Simulation summary

formula & space group & system & theory & remark & result \\
\hline
ZB InP & - & N_{i} defect, μ_i = μ_i(pure element) for every species & HSE06 & a lower state may be missing; not checked against measurements & formation energy for E_F in the middle of the band gap 2.81 eV; preferred defect charge q with the electron chemical potential at mid-gap 0.00 e; defect formation energy ΔH_D,q (q = +1, E_F = E_V) 2.29 eV; defect formation energy ΔH_D,q (q = 0, E_F = E_V) 2.81 eV \\
zinc blende AlSb & - & Cl_{i} defect, μ_i = μ_i(pure element) for every species & HSE06 & a lower state may be missing; not checked against measurements & formation energy for E_F in the middle of the band gap 0.26 eV; preferred defect charge q with the electron chemical potential at mid-gap -1 e; defect formation energy ΔH_D,q (q = -1, E_F = E_V) 1.14 eV \\
InAl7N8 & Cm & Be_{Al} defect, ordered alloy, 4-fold N-coordinated 4b site, mean host bond length 1.89 Å, pure-element chemical potentials & r2SCAN with HSE06 band edges & not checked against measurements & formation energy for E_F in the middle of the band gap 2.21 eV; preferred defect charge q with the electron chemical potential at mid-gap -1 e \\
α-Si3N4 & P31c & interstitial Pd, with the pure elements as reservoirs & HSE06 & a lower state may be missing; a hybrid suits this metal reservoir poorly; not checked against measurements & formation energy for E_F in the middle of the band gap 2.32 eV; preferred defect charge q with the electron chemical potential at mid-gap 0.00 e; defect formation energy ΔH_D,q (q = +2, E_F = E_V) -0.05 eV; defect formation energy ΔH_D,q (q = +1, E_F = E_V) 0.23 eV; defect formation energy ΔH_D,q (q = 0, E_F = E_V) 2.32 eV; defect formation energy ΔH_D,q (q = -2, E_F = E_V) 12.94 eV \\